Computed values

| crystal | space group | system | functional | remark | result |
|---|---|---|---|---|---|
| Sm4EuNi3C | Cmcm | - | r2SCAN | - | heat of formation -0.23 eV atom⁻¹ |
| Zn3PtO5 | No. 31 | - | r2SCAN+rVV10 | - | average volume per atom 11.2 Å³/atom |
| Pr6CoBr10 | P-1 | - | HSE06 | 4f levels left out | computed band-gap energy 0.79 eV |
| PdSc2O4 | P21/c | - | r2SCAN | - | crystal density 5.36 g/cc; ΔE vs. competing phases 79 meV atom⁻¹; cohesive energy of the solid 6.20 eV atom⁻¹ |
| ThPt3 | Pm-3m | (211) surface | r2SCAN | - | surface formation energy 1.53 J/m² |
| ZnNi2ZrO5 | No. 51 | - | r2SCAN+U | - | maximum on-site magnetic moment 1.65 μ_B; saturation magnetization 0.00 T; magnetic energy difference ΔE = E_other − E_FM (lowest-energy other order) -109 meV per magnetic atom |
| CoTa2O7 | No. 2 | - | r2SCAN+U+rVV10 | - | net spin moment 0.00 μB per atom |
| La8Zr5Tc3O28 | No. 166 | - | r2SCAN | - | maximum on-site magnetic moment 1.74 μ_B; saturation magnetization 0.00 T; magnetic energy difference ΔE = E_other − E_FM (lowest-energy other order) -38 meV per magnetic atom |
| Cs4SnGe8 | No. 8 | - | HSE06 | - | computed direct band gap 2.27 eV; computed E_gap with SO coupling 2.13 eV |
| LiVO2 | No. 12 | - | r2SCAN+U | the magnetic order is undecided | net spin moment 0.00 μB per atom |
| Fe3Zn3As4 | No. 8 | - | r2SCAN+rVV10 | - | heat of formation -0.03 eV atom⁻¹ |
| Fe4VSe5 | No. 12 | - | r2SCAN+rVV10 | - | computed band-gap energy 0.00 eV |
| ZrAs2Se5 | No. 62 | - | r2SCAN+rVV10 | - | average volume per atom 24.1 Å³/atom |
| BiMo2O7 | P21 | - | r2SCAN+rVV10 | - | computed band-gap energy 0.00 eV |
| Ta3O4N | P-3c1 | - | r2SCAN | - | average volume per atom 11.9 Å³/atom |
| La2Mn2Ge2N | No. 12 | - | r2SCAN+DMFT at 600 K with a fixed double counting | - | spectral weight on magnetic ions normalised to the total at the poorer edge of the DMFT energy gap, assigned 0 if there is no gap or a broad band sets it 0.00 %; average long-lived magnetic moment of the Mn atoms from DMFT 3.09 μ_B |